DFT results

Compound, Space group, Method, Magnetic moment [μB/atom]
orthorhombic NiSi₂Y₂Zn, Pmm2, r2SCAN meta-GGA, 0.00